Calculated properties

SrHSCl (space group P63mc)
functional: PBEsol
static permittivity: 5.5

NaYSeTe (space group I212121), biaxially strained by +1.6% in the (001) plane
functional: PBEsol
static permittivity: 14.7

NaLi2SeCl (space group I4mm)
functional: PBEsol
static permittivity: 7.4

CsAuSe3 (space group C2/c)
functional: r²SCAN
static permittivity: 9.1

YCuSnS3 (space group Ama2)
functional: r²SCAN
static permittivity: 19.9

ZnSF (space group C2)
functional: PBEsol
static permittivity: 5.5

Rb2Mg3SiAs4 (space group C222)
functional: PBEsol
remark: doubtful
static permittivity: 13.8

CaBi2SnO6 (space group R3), -0.5% uniaxial strain along [11-20]
functional: r²SCAN
static permittivity: 37.5